Computed values

Within GGA-PBE, Cu2Ag5In3 in No. 6 ((001) in-plane biaxial strain of -3%) is found to have a first-shell Ag bond distance (max.) of 3.494 angstrom and a relative change in the (001) interplanar spacing of 3.716 %.